Computed values

When the initial uptake of tris(acetylacetonato)ruthenium with no inhibitor on clean ruthenium (0001) versus OH-terminated amorphous Ta2O5 (4.7 OH/nm²) (precursor at 10 Pa) is calculated with transition-state theory on rev-vdW-DF2//r²SCAN+rVV10 (no better than guessing on published processes) (remark: this method missed its lab check on sticking probabilities; first steps on ideal surfaces, not a film's selectivity; one patch of a glass that a learned potential made; the slab has a lower form; this approach missed its lab check on selectivity; uptake on Ru(0001) may be too high), the log10 of the uptake rate ratio of Ru(0001) to Ta2O5 at 250 °C is 8.5 and the log10 of the uptake rate ratio of Ru(0001) to Ta2O5 at 350 °C is 8.5.